Simulation summary

Crystal & Symmetry & Theory & Bulk modulus [GPa] \\
\hline
Mn$_3$CrB$_2$ & Fmm2, #42 & DFT (r2SCAN) & 230 \\
MoV$_2$Si$_6$ & C222, #21 & DFT (r2SCAN) & 199 \\
dysprosium nickel boride DyNi4B4 & R-3m, rhombohedral & DFT (PBE) & 208 \\
V5CN4 & Amm2 & DFT (PBE) & 322 \\